Simulation summary

## tetragonal InZn2AgTe4 in I-4
r2SCAN+rVV10 results
energy of formation: -0.4 eV/atom

## tetragonal Ru2SrNaO6 in I4/mmm
r²SCAN results
energy of formation: -1.7 eV/atom

## ZrReMn in Imma
GGA-PBE results
energy of formation: -0.3 eV/atom

## orthorhombic EuCaK4Te4 in I222
GGA-PBE results
energy of formation: -1.2 eV/atom

## orthorhombic FeNdBa2O5 in Ima2
r2SCAN+U results
energy of formation: -2.9 eV/atom

## cubic Ir4ThEu in F-43m
r²SCAN results
energy of formation: -0.8 eV/atom

## Hg4O2BrF in P-1
r2SCAN+D4 results
energy of formation: -0.7 eV/atom

## cubic OsRuV2 in Fm-3m, no spin
r²SCAN results
energy of formation: -0.3 eV/atom

## cubic PbCaF6 in Fm-3m
r2SCAN+rVV10 results
energy of formation: -2.9 eV/atom

## AuTe2Br in Cmcm
r2SCAN+D4 results
energy of formation: -0.1 eV/atom

## monoclinic TaI4Br in C2/m
r2SCAN+D4 results
energy of formation: -0.6 eV/atom

## tetragonal MnCuK2Br6 in P4/mbm
r2SCAN+U+rVV10 results
energy of formation: -1.3 eV/atom

## orthorhombic CrCa3N3 in Cmcm
r²SCAN results
energy of formation: -1.1 eV/atom

## tetragonal Bi2Mn2Ba in I4/mmm
r2SCAN+rVV10 results
energy of formation: -0.5 eV/atom

## triclinic FeCuS2 in P-1
r²SCAN results
energy of formation: -0.5 eV/atom
measured: FeCuS2 (chalcopyrite, I-42d): formation enthalpy -194.9 kJ/mol (298.15 K)

## HfFe6Ge6 in P6/mmm
r²SCAN results
energy of formation: -0.2 eV/atom

## Na2Ti2Sb2O in I4/mmm
GGA-PBE results
energy of formation: -1.1 eV/atom

## cubic CdNiCs2H6 in Fm-3m
r2SCAN+rVV10 results
energy of formation: -0.2 eV/atom

## rhombohedral Fe6Ba2O11 in R3
PBE+U results
energy of formation: -2.0 eV/atom

## SrFe2Sb2 in I4/mmm
r²SCAN results
energy of formation: -0.3 eV/atom

## orthorhombic V2USrO6 in Pmn21
r²SCAN results
energy of formation: -3.1 eV/atom

## trigonal Be3Li2GeN4 in P-3m1
r²SCAN results
energy of formation: -0.9 eV/atom

## zinc-blende MgSe in F-43m
HSE06+D3 results
energy of formation: -1.4 eV/atom
measured: MgSe (NaCl type (B1), Fm-3m): formation enthalpy -1.41 eV/atom (298 K)

## 1T-MnSe2
r2SCAN+rVV10 results
energy of formation: -0.7 eV/atom
measured: MnSe2 (Pa-3): formation enthalpy -40 kcal/mol, or -0.578 eV/atom

## cubic Ca3PCl3
GGA-PBE results
energy of formation: -2.1 eV/atom

## monoclinic W2InLiO8 in P2
r2SCANh results
energy of formation: -2.3 eV/atom

## orthorhombic Zr2SrBaO6 in Cmmm
r²SCAN results
energy of formation: -3.6 eV/atom

## Tl2Cd2Te3 in C2/m
r²SCAN results
energy of formation: -0.5 eV/atom

## monoclinic Se6Br4 in C2/m
r2SCAN+D4 results
energy of formation: 0.0 eV/atom

## orthorhombic IrWB in Pnma, no spin
GGA-PBE results
energy of formation: -0.2 eV/atom

## orthorhombic Au7Rb3 in Cmmm
GGA-PBE results
energy of formation: -0.3 eV/atom

## URuSi in Pnma
r²SCAN results
energy of formation: -0.7 eV/atom